{"compound": "Ca2Pd3B", "space_group": "R-3m, #166", "method": "r2SCAN", "mass density [g/cm3]": 6.85, "energy relative to competing phases [meV atom⁻¹]": 237, "E_coh [eV per atom]": 4.20, "density of states at the Fermi level [per eV per atom]": 0.37}
{"compound": "Au3Pb2P2", "space_group": "R-3m", "method": "r2SCAN", "mass density [g/cm3]": 10.64, "density of states at the Fermi level [per eV per atom]": 0.205}
{"compound": "NiSeI", "space_group": "P3m1, #156", "method": "r2SCAN+rVV10", "mass density [g/cm3]": 6.50, "energy relative to competing phases [meV atom⁻¹]": 182, "E_coh [eV per atom]": 3.18, "density of states at the Fermi level [per eV per atom]": 0.56}
{"compound": "La3Ni4P4O2", "space_group": "I4/mmm, #139", "method": "r2SCAN", "mass density [g/cm3]": 6.31, "energy relative to competing phases [meV atom⁻¹]": 11, "E_coh [eV per atom]": 5.53, "density of states at the Fermi level [per eV per atom]": 0.40}
{"compound": "MnCrSe2Br", "space_group": "Pnma, #62", "method": "r2SCAN+rVV10", "mass density [g/cm3]": 5.22, "energy relative to competing phases [meV atom⁻¹]": 38, "E_coh [eV per atom]": 3.77}
{"compound": "K3PtAuC4", "space_group": "P63mc", "method": "r2SCAN", "mass density [g/cm3]": 3.89, "energy relative to competing phases [meV atom⁻¹]": 169, "E_coh [eV per atom]": 4.69}
{"compound": "LiLa4AlSi4", "space_group": "P4/m, #83", "method": "r2SCAN+rVV10", "mass density [g/cm3]": 4.79, "energy relative to competing phases [meV atom⁻¹]": 50, "E_coh [eV per atom]": 4.84, "density of states at the Fermi level [per eV per atom]": 0.36}
{"compound": "ScPtAl", "space_group": "Pnma, #62", "method": "PBEsol", "mass density [g/cm3]": 8.60, "density of states at the Fermi level [per eV per atom]": 0.47}
{"compound": "CsMnBr4", "space_group": "C222_1, #20", "method": "r2SCAN+U", "mass density [g/cm3]": 3.33, "energy relative to competing phases [meV atom⁻¹]": 122}
{"compound": "Na2WTcO6", "space_group": "P21/c", "method": "r2SCAN+U", "mass density [g/cm3]": 6.28, "energy relative to competing phases [meV atom⁻¹]": 13}
{"compound": "rock-salt HoS", "method": "r2SCAN+rVV10", "mass density [g/cm3]": 8.05, "energy relative to competing phases [meV atom⁻¹]": -50, "density of states at the Fermi level [per eV per atom]": 0.41}
{"compound": "YRh2Si2", "space_group": "Fmmm, #69", "system": "ISPIN = 1", "method": "PBE", "mass density [g/cm3]": 6.72, "E_coh [eV per atom]": 5.87, "density of states at the Fermi level [per eV per atom]": 0.24}
{"compound": "ThBi2", "space_group": "P4/nmm, #129", "method": "r2SCAN", "mass density [g/cm3]": 11.16, "energy relative to competing phases [meV atom⁻¹]": -49, "E_coh [eV per atom]": 4.18, "density of states at the Fermi level [per eV per atom]": 0.37}
{"compound": "Co2F7", "space_group": "Cm, #8", "method": "r2SCAN+U", "mass density [g/cm3]": 3.23}
{"compound": "ZrNiCuAl", "space_group": "F-43m, #216", "method": "r2SCAN+rVV10", "mass density [g/cm3]": 6.96, "energy relative to competing phases [meV atom⁻¹]": 10, "E_coh [eV per atom]": 5.20, "density of states at the Fermi level [per eV per atom]": 0.39}
{"compound": "NiPb3", "space_group": "Cmce, #64", "method": "r2SCAN", "mass density [g/cm3]": 11.52, "energy relative to competing phases [meV atom⁻¹]": 78, "E_coh [eV per atom]": 3.20, "density of states at the Fermi level [per eV per atom]": 0.52}
{"compound": "WC-type CrC", "space_group": "P-6m2, #187", "method": "r2SCAN", "mass density [g/cm3]": 6.49, "E_coh [eV per atom]": 5.47, "density of states at the Fermi level [per eV per atom]": 0.30}
{"compound": "MgBeF4", "space_group": "P6_222, #180", "method": "r2SCAN", "mass density [g/cm3]": 2.59, "energy relative to competing phases [meV atom⁻¹]": 105, "E_coh [eV per atom]": 5.07}
{"compound": "FeF3", "space_group": "R-3", "method": "r2SCAN+U", "mass density [g/cm3]": 3.33, "lab value": "FeF3 (R-3c): density 3.52 g/cm³ (293 K)"}
{"compound": "VBO3", "space_group": "C2/c", "method": "PBE", "mass density [g/cm3]": 4.47, "energy relative to competing phases [meV atom⁻¹]": 67, "E_coh [eV per atom]": 6.46, "density of states at the Fermi level [per eV per atom]": 0.30}
{"compound": "Hf3Ru3SiP2", "space_group": "P-62m, #189", "method": "PBE", "mass density [g/cm3]": 11.21, "energy relative to competing phases [meV atom⁻¹]": -32, "E_coh [eV per atom]": 6.73, "density of states at the Fermi level [per eV per atom]": 0.49}
{"compound": "RhAsS", "space_group": "F-43m, #216", "method": "r2SCAN", "mass density [g/cm3]": 6.81, "energy relative to competing phases [meV atom⁻¹]": 509, "E_coh [eV per atom]": 3.99, "density of states at the Fermi level [per eV per atom]": 0.18, "lab value": "RhAsS (pyrite type, Pa-3): density 7.22 g/cm³ (298 K, X-ray density)"}
{"compound": "YMnZn", "space_group": "P63/mmc", "method": "r2SCAN", "mass density [g/cm3]": 5.54, "E_coh [eV per atom]": 3.15, "density of states at the Fermi level [per eV per atom]": 0.536}
{"compound": "WNiSi", "space_group": "Cmcm, #63", "method": "r2SCAN", "mass density [g/cm3]": 12.36, "energy relative to competing phases [meV atom⁻¹]": -75, "E_coh [eV per atom]": 6.18, "density of states at the Fermi level [per eV per atom]": 0.42}